Computed values

Ga7AlAs8 (F-43m), Mo on Al's site, an ordered alloy; r2SCAN; Bader charge of the Mo atom (defect charge +1) 0.94 e; Bader charge of the Mo atom (defect charge -1) 0.70 e